Simulation summary

CdSO4 (Cmcm)
functional: r²SCAN
minimum sulfur–oxygen bond distance d_min: 1.46 angstrom
minimum cadmium–oxygen bond distance d_min: 2.25 angstrom